We ran ωB97M-V//ωB97X-D3(BJ) on gaseous InH3(NMe3) (name: trihydrido(trimethylamine)indium) (remark: the ion is at best metastable) and found that its indium 5p content of the orbital containing the added electron in the fragmented negative ion is 75 %, its indium 5s content of the orbital containing the added electron in the fragmented negative ion is 12 %, its hydrogen 1s content of the orbital containing the added electron in the fragmented negative ion is 9 % and its r_rms of the excess-electron orbital (fragmented anion) is 2.2 Å.

When gaseous InH2(NH3) (name: amminedihydridoindium) is calculated with ωB97M-V//ωB97X-D3(BJ), the indium 5p content of the orbital containing the added electron in the fragmented negative ion is 51 %, the indium 5s content of the orbital containing the added electron in the fragmented negative ion is 27 %, the hydrogen 1s content of the orbital containing the added electron in the fragmented negative ion is 19 % and the r_rms of the excess-electron orbital (fragmented anion) is 2.1 Å.